Simulation summary

Compound; Symmetry; System; Method; Result
BiSeBr; Pnma; +1.6% uniaxial strain along [100]; PBE+D3(BJ); longest distance from Br to its first shell of neighbours 3.064 Å
monoclinic Ge8Se3Te5; Cm, #8; -; HSE06@PBE; theoretical band gap 0.5 eV